At the DFT (r2SCAN) level, the Y3CuGa2Al3 (10-10) surface [P-62m, no. 189] (17.9 Å thick layer) shows a surface formation energy of 1.34 J/m^2. According to DFT (r2SCAN), N substituting for O (site 4 of 4) in Ti3VO8 [P2/m] (1 in 32) has an energy of substitution of 4.01 eV. At the SevenNet-0 (machine-learned potential) level, a neutral Cr vacancy in Zr2Ti2CrN5 [I4/mmm, no. 139] (50 atoms per supercell, pure elements as reference) shows a formation energy of -0.09 eV. At the SG4 level, TaNb6MoC4 [P3m1, no. 156] shows an electronic DOS in a window of about ±0.4 eV centered on the Fermi energy of 0.453 states/eV per atom. According to MEAM (force field), the (11-20) surface of Mn2Fe5Co [R3m] (3.6 Å film) has a surface formation energy of 2.13 J/m^2. According to SevenNet-0+D3(BJ) (machine-learned potential), a Hf substitutional on Ba (site 1 of 2) in BaTiO3 [C222_1, no. 20] (substituted fraction x = 1/6) has an energy of substitution of 1.51 eV. According to DFT (PBEsol), a neutral In vacancy in ScCoCuIn [F-43m] (32-atom cell, from the pure elements) has a formation energy of 3.25 eV. According to DFT (PBEsol), BaV2O6 [P21/c] has an average volume per atom of 13.2 A^3/atom. At the r2SCAN+SOC level, a Ga substitutional on Ge (4-fold site) in Ba2AuIn4Ge3 [C222, no. 21] (substituted fraction x = 1/9) shows an electronic DOS in a window of about ±0.4 eV centered on the Fermi energy of 0.352 states/eV per atom. According to PBEsol+D3(BJ), the Pb2CGe (11-20) surface [R3m, no. 160] (4.0 Å thick layer) (remark: doubtful: it includes the strain energy of another functional's geometry) has a surface formation energy of 0.68 J/m^2. According to hybrid DFT (HSE06), the La3NiSn (10-10) surface [P6_3/mmc, no. 194] (19.2 Å thick layer) (remark: doubtful: it includes the strain energy of another functional's geometry) has a surface formation energy of 0.60 J/m^2. At the DFT (PBEsol) level, a neutral Mg vacancy in Mg3ZrIr4 [Im-3m, no. 229] (32 atoms per supercell, pure elements as reference) (remark: doubtful) shows a formation energy of 3.76 eV.